r2SCAN meta-GGA gives TiMoAl₂Si₂ in C2 a formation energy of -0.41 eV per atom.
rev-vdW-DF2 predicts that BiTcO₅ in P-1 has a formation energy of -1.45 eV per atom.
r2SCAN+D4 predicts that SiS2 in P21/c has a formation energy of -0.76 eV per atom. In the lab, SiS2 (Ibam) shows a formation enthalpy of -250.6 kJ/mol, or -0.8658 eV/atom (298 K).
r2SCAN meta-GGA predicts that TiNi₂Hg₃ in Fd-3m has a formation energy of -0.07 eV per atom.
r2SCAN+rVV10 gives IrSbP in Pbca a formation energy of -0.64 eV per atom.
r2SCANh gives In₈Ga₂₄BiP₃₁ in Cm a formation energy of -0.43 eV per atom.
r2SCAN+U gives WMoO6 in R3 a formation energy of -2.03 eV per atom.
r2SCAN meta-GGA predicts that FeB in I41/amd has a formation energy of -0.26 eV per atom. Experiment gives FeB (orthorhombic, Pnma) a formation enthalpy of -72.8 kJ/mol (298 K).
r2SCAN meta-GGA predicts that Mg₅Ta₄O₁₅ in P1 has a formation energy of -3.06 eV per atom.
r2SCAN meta-GGA predicts that Ga₂Ti₄N₃ in R-3m has a formation energy of -1.45 eV per atom.
r2SCAN meta-GGA predicts that SnMoO₄ in Pnma has a formation energy of -1.88 eV per atom.
r2SCAN+rVV10 predicts that Sn7As18 in R-3m has a formation energy of -0.01 eV per atom.